Q: What does r2SCAN meta-GGA give for CuPN2 (I-42d)?
A: The largest eigenvalue of κ_lat (r2SCAN, phonon BTE, T = 300 K) is 16.97 W/m-K.

Task: estimate the r2SCAN meta-GGA result for CuAlTeSe (Cc, #9).
Answer: largest eigenvalue of κ_lat (r2SCAN, phonon BTE, T = 300 K) 7.22 W/m-K

Task: estimate the r2SCAN+rVV10 result for K2ZnTe2 (Ibam, #72).
Answer: largest eigenvalue of κ_lat (r2SCAN, phonon BTE, T = 300 K) 1.62 W/m-K

Task: estimate the r2SCAN+rVV10 result for LaRhTeO6 (P-31c, #163).
Answer: largest eigenvalue of κ_lat (r2SCAN, phonon BTE, T = 300 K) 8.28 W/m-K

Q: What does r2SCAN meta-GGA give for perovskite praseodymium scandium oxide?
A: The largest eigenvalue of κ_lat (r2SCAN, phonon BTE, T = 300 K) is 5.97 W/m-K.

Q: What does r2SCAN meta-GGA give for La3BiO7 (Cmcm)?
A: The largest eigenvalue of κ_lat (r2SCAN, phonon BTE, T = 300 K) is 4.10 W/m-K.

Task: estimate the r2SCAN meta-GGA result for CaNb2O4 (Pbcm, #57) (temperature: 300).
Answer: largest eigenvalue of κ_lat (r2SCAN, phonon BTE, T = 300 K) 23.65 W/m-K, mean κ_lat at 300 K with no phonon–isotope scattering (r2SCAN phonon BTE) 17.17 W/m-K, 4ph scattering rate Γ_4ph normalised by the total rate for heat-carrying modes at 300 K (BTE with r2SCAN force constants) 3.9 %, Λ_50 at 300 K (phonon BTE, r2SCAN) 43.6 nm, r2SCAN phonon thermal conductivity in the a direction at 300 K from Boltzmann transport theory 22.00 W/m-K and b-axis κ_l at T = 300 K obtained by solving the BTE with the r²SCAN functional 23.65 W/m-K

Q: What does r2SCAN meta-GGA give for BaRh2Si9 (C2/c, #15)?
A: The largest eigenvalue of κ_lat (r2SCAN, phonon BTE, T = 300 K) is 7.22 W/m-K.

Task: estimate the r2SCAN meta-GGA result for Zr3SnO8 (P1, #1) (temperature: 300).
Answer: largest eigenvalue of κ_lat (r2SCAN, phonon BTE, T = 300 K) 7.55 W/m-K, mean κ_lat at 300 K with no phonon–isotope scattering (r2SCAN phonon BTE) 6.82 W/m-K, 4ph scattering rate Γ_4ph normalised by the total rate for heat-carrying modes at 300 K (BTE with r2SCAN force constants) 3.8 %, Λ_50 at 300 K (phonon BTE, r2SCAN) 34.7 nm, r2SCAN phonon thermal conductivity in the a direction at 300 K from Boltzmann transport theory 7.44 W/m-K and b-axis κ_l at T = 300 K obtained by solving the BTE with the r²SCAN functional 6.71 W/m-K

Task: estimate the r2SCAN meta-GGA result for BeZnSi2P4 (I-4, #82).
Answer: largest eigenvalue of κ_lat (r2SCAN, phonon BTE, T = 300 K) 40.59 W/m-K

Task: estimate the r2SCAN+rVV10 result for Sr2GeSe4 (Ama2).
Answer: largest eigenvalue of κ_lat (r2SCAN, phonon BTE, T = 300 K) 0.64 W/m-K

Q: What does r2SCAN meta-GGA give for CsAl(SeO4)2 (P-3, #147)?
A: The largest eigenvalue of κ_lat (r2SCAN, phonon BTE, T = 300 K) is 2.71 W/m-K.